Rb<sub>2</sub>CrF<sub>5</sub> (space group Pnma, no. 62) by r2SCAN+rVV10 → ΔH<sub>f</sub> -3.20 eV/atom
Hf<sub>2</sub>ZrNi<sub>4</sub>Si<sub>4</sub> (space group Immm, no. 71) by r²SCAN → ΔH<sub>f</sub> -0.90 eV/atom
ZrTi<sub>2</sub>Ge (space group Cmcm, no. 63) by r²SCAN → ΔH<sub>f</sub> -0.62 eV/atom
Sr<sub>2</sub>Sn(OH)<sub>8</sub> (space group P2<sub>1</sub>/c, no. 14) by r2SCAN+rVV10 → ΔH<sub>f</sub> -1.75 eV/atom